{"formula": "RbK2LaBr6", "sg": "R3", "xc": "r2SCAN+SOC", "calculated electronic band gap [eV]": 4.41}